transition-state theory on optB88-vdW//r²SCAN+rVV10 run on amorphous Si3N4 with 4.3 NH2 and 4.3 NH per nm², reaction N-H* + HfCp(NMe2)3 → N-Hf(C5H5)(NMe2)2* + HNMe2 (HfCp(NMe2)3 = (cyclopentadienyl)tris(dimethylamido)hafnium) at a full inhibitor layer of 2,2,6,6-tetramethyl-3,5-heptanedione (enol) (bound by Hthd + NH2* → C11H19O2* + NH3; 1.7 per nm²), less one molecule per cell,, 1.16 nm² cell, gas at 10 Pa (remark: not checked against measurements; its edge-sharing tetrahedra may be unusually reactive; one patch of a glass that a learned potential made; the reference layer relaxed to a lower form; the slab has a lower form; with estimated vibrations) finished: Arrhenius parameter Ea for the rate constant from the adsorbed state at 250 °C = 0.95 eV, log10 of the rate constant from the adsorbed state in s⁻¹ at 250 °C = 1.2, log kb (base 10, backward reaction, s⁻¹) at 250 °C = 10.6, log10 of the reaction probability per impingement at T = 250 °C = -7.3